DFT results

DFT (r2SCAN) gives Mg₂Cr₃VS₈ (R3̄m) (remark: the magnetic order is undecided) a magnetic moment of 0.79 μ_B/atom.
DFT (r2SCAN) predicts that ScIn₃O₆ (C2) has a magnetic moment of 0.00 μ_B/atom.